TASK predicts that a Mo vacancy (V_Mo) close to the interface between amorphous HfO₂ and the underlying monolayer MoS₂ (3.0 Å into monolayer MoS₂ from interface 1, site bonded to 6 S) (remark: one site in one model; a metastable level in HSE06; includes a wider rearrangement of the stack; the carrier is trapped on other atoms nearby; not converged with the cell's size; the same calculation in HSE06 missed its lab check) has a transition level above valence band of monolayer MoS2 (0/-1) of 1.26 eV.

HISS gives Mo on Al's site near the interface of amorphous Al2O3 on monolayer MoS2 (2.0 Å into the amorphous Al2O3 from interface 1, at a site bonded to 4 O) (remark: one site in one model; includes a wider rearrangement of the stack; the defect moves or rebonds away from this site; not converged with the cell's size; the same calculation in HSE06 missed its lab check) a transition level above valence band of monolayer MoS2 (+2/+1) of 1.53 eV.